Calculated properties

DFT-PBEsol gives the (0001) surface of Ga3Bi (P63/mmc) (4.6 Å film) (remark: doubtful) a N(E) within ~0.2 eV of EF of 0.455 states/eV per atom.
DFT-PBEsol gives Ca5PdAu4 (P4/mmm) (remark: doubtful) a N(E) within ~0.2 eV of EF of 0.588 states/eV per atom.
DFT-r2SCAN gives the (0 1 0) Mo4TaTi surface (Cmmm, No. 65) (9.5 Å thick film) a N(E) within ~0.2 eV of EF of 1.652 states/eV per atom.
WC predicts that the (1 1 0) orthorhombic PtGe surface (7.8 Å thick film) has a N(E) within ~0.2 eV of EF of 0.407 states/eV per atom.
DFT-r2SCAN gives the (10-10) surface of Mg3Y3Cu2Ga (P-62m) (6.4 Å film) a N(E) within ~0.2 eV of EF of 0.933 states/eV per atom.
DFT-PBEsol predicts that the (1 0 0) Al2GaCu5 surface (I4/mmm, No. 139) (4.2 Å thick film) has a N(E) within ~0.2 eV of EF of 0.341 states/eV per atom.
DFT-r2SCAN gives a slab model of the (11-20) surface of MoTiC (approximately 8 Å thick, with Al on the outermost Ti sites) a N(E) within ~0.2 eV of EF of 0.732 states/eV per atom.
MVS gives a slab model of the (11-20) surface of GaNi2Y (thickness: approx. 12 Å, indexing: ordered cell, substitution: In for outermost Ga) a N(E) within ~0.2 eV of EF of 0.714 states/eV per atom.
WC predicts that the (110) surface of VRhSb (F-43m) (10.6 Å film) has a N(E) within ~0.2 eV of EF of 0.682 states/eV per atom, an electron spin polarization in an energy window around EF of 80.50 % and a largest on-site spin moment of 1.668 μ_B.
DFT-r2SCAN predicts that the (1 0 0) Ru3Cu2O8 surface (C2/m, No. 12) (4.7 Å thick film) (remark: doubtful) has a N(E) within ~0.2 eV of EF of 0.428 states/eV per atom and a largest on-site spin moment of 1.163 μ_B.
HSEsol gives the (11-20) Pd2Co3Fe surface (P3m1, No. 156) (7.8 Å thick film) a N(E) within ~0.2 eV of EF of 0.245 states/eV per atom, an electron spin polarization in an energy window around EF of 1.47 % and a largest on-site spin moment of 3.327 μ_B.
DFT-r2SCAN predicts that the (1 0 0) NiSrSi3 surface (I4mm, No. 107) (10.4 Å thick film) has a N(E) within ~0.2 eV of EF of 0.400 states/eV per atom.
HISS predicts that the (11-20) RuLa surface (P6_3/mmc, No. 194) (9.7 Å thick film) (remark: doubtful) has a N(E) within ~0.2 eV of EF of 0.465 states/eV per atom.
BEEF-vdW gives Au6PdBa2Si (R-3m, No. 166) a N(E) within ~0.2 eV of EF of 0.412 states/eV per atom.
DFT-r2SCAN predicts that the (1 0 0) GaAu5Sr surface (I-4m2, No. 119) (3.6 Å thick film) (remark: doubtful) has a N(E) within ~0.2 eV of EF of 0.272 states/eV per atom.
DFT-PBEsol gives a slab model of the (001) surface of CoIr3Ru (~10 Å thick, indexed on the ordered crystal's axes) a N(E) within ~0.2 eV of EF of 1.213 states/eV per atom, an electron spin polarization in an energy window around EF of -0.54 % and a largest on-site spin moment of 1.341 μ_B.